DFT (PBEsol) run on alpha-GeTe (R3m), neutral Ge-on-Te antisite, under +1.6% of biaxial strain in the (0001) plane, 32-atom cell finished: average outward breathing displacement of the defect's nearest neighbours = -0.212 angstrom, max. displacement of host atoms = 0.292 angstrom
DFT (PBEsol) run on ordered Zr0.5Ti0.5Si(100) surface (P21/m), t_film = 15.4 Å finished: average nearest-neighbour interatomic distance = 2.541 angstrom, film thickness (nucleus to nucleus) = 13.91 angstrom, smallest interatomic separation = 2.425 angstrom
SevenNet-l3i5+D3(BJ) (machine-learned potential) run on NaLiBi2O6 (R32) finished: V/N = 13.0 Å³/atom
DFT (PBEsol) run on chalcopyrite CuAlS2 finished: calculated electronic band gap = 1.56 eV; vs experiment: band gap 3.5 eV (chalcopyrite, 298 K)
DFT (PBEsol) run on Ta2NbC3 (P-3m1) finished: electronic DOS in a window of about ±0.4 eV centered on the Fermi energy = 0.339 states/eV per atom
DFT (PBEsol) run on L12 Ni3Fe (Pm-3m), (111) surface, 4.1 Å film finished: electron work function = 4.96 eV
revPBE run on WGeSi(010) surface (Cmmm), t_film = 12.0 Å (remark: doubtful: it includes the strain energy of another functional's geometry) finished: specific surface energy = 1.56 J/m2
DFT (PBEsol) run on LiI, thin film exposing the (110) face, thickness of about 11 Å, with substitution of the outermost I by Br finished: VBM depth below vacuum = 5.31 eV